Calculated properties

compound & case & method & remark & result \\
\hline
gaseous MnCl(CO)5 & name: pentacarbonylchloromanganese & binary-encounter-Bethe (BEB) theory on G0W0 levels//ωB97X-D3(BJ) & not checked against measurements & peak value of the total electron ionisation cross-section Q$_{ion}$ 21.8 Å²; electron energy at the ionization cross section maximum 92 eV \\
gaseous SiCl2(NH3) & name: amminedichlorosilicon & binary-encounter-Bethe (BEB) theory on G0W0 levels//ωB97X-D3(BJ) & this method missed its lab check & peak value of the total electron ionisation cross-section Q$_{ion}$ 14.2 Å² \\